Compound & Space group & Case & Theory & Remark & Result \\
\hline
NiAs-type TiSe & P63/mmc & +2% biaxial strain in the (11-20) plane & r²SCAN+rVV10 & - & density of states within about 0.2 eV of the Fermi level 0.536 states/eV per atom; energy relative to the unstrained cell 8.906 meV/atom; mean in-plane stress, positive in tension 4.532 GPa \\
SnGe & P63mc & - & DFT-r2SCAN & - & density of states within about 0.2 eV of the Fermi level 0.019 states/eV per atom \\
ScAuAg & I4mm & -1% uniaxial strain along [110] & DFT-HSE06 & - & density of states within about 0.2 eV of the Fermi level 0.278 states/eV per atom; mean Fermi velocity 6.799 10⁵ m/s; energy relative to the unstrained cell 1.129 meV/atom; uniaxial stress, positive in tension -1.977 GPa \\
Sr3PdAs4 & #71 & - & DFT (LDA) & - & density of states within about 0.2 eV of the Fermi level 0.327 states/eV per atom \\
HfAu2Cu & P4/mmm & - & DFT-r2SCAN & - & density of states within about 0.2 eV of the Fermi level 0.609 states/eV per atom; mean Fermi velocity 4.733 10⁵ m/s \\
Pd4Zn2GaSn & #123 & - & GAM & - & density of states within about 0.2 eV of the Fermi level 0.373 states/eV per atom \\
CGeSi6 & Cm & - & DFT-PBEsol & - & density of states within about 0.2 eV of the Fermi level 0.077 states/eV per atom \\
SrLaAuGa & F-43m & on the lattice of CaLaAuGa & DFT-HSE06 & - & density of states within about 0.2 eV of the Fermi level 0.639 states/eV per atom; mean Fermi velocity 5.078 10⁵ m/s \\
TiIrRuCu & #47 & - & DFT-PBEsol & - & density of states within about 0.2 eV of the Fermi level 0.992 states/eV per atom; mean Fermi velocity 3.128 10⁵ m/s; shear modulus (Hill average) 111.1 GPa; Young's modulus (Hill average) 290.7 GPa; Drude plasma energy (mean over directions) 5.338 eV; resistivity times mean free path, ρλ (mean over directions) 7.495 10⁻¹⁶ Ω m² \\
Pt2CdB & #164 & - & DFT-r2SCAN & doubtful: it relaxed to a cell whose proportions differ from the given one's by over 8% & density of states within about 0.2 eV of the Fermi level 0.366 states/eV per atom; mean Fermi velocity 6.134 10⁵ m/s; elastic constant C11 134.1 GPa; elastic constant C12 150.3 GPa; elastic constant C13 151.3 GPa; elastic constant C33 219.5 GPa \\
HfZrAu2 & #99 & - & vdW-DF3-opt2 & - & density of states within about 0.2 eV of the Fermi level 0.508 states/eV per atom; mean Fermi velocity 4.791 10⁵ m/s \\
HfCuIn & #186 & - & DFT-PBEsol & - & density of states within about 0.2 eV of the Fermi level 0.270 states/eV per atom; shear modulus (Hill average) 66.25 GPa; Young's modulus (Hill average) 167.3 GPa; elastic constant C11 213.0 GPa; elastic constant C12 94.49 GPa; elastic constant C13 74.76 GPa \\